1. ZnAl60Si15 (I4), no spin: r2SCAN meta-GGA E_form 0.14 eV atom⁻¹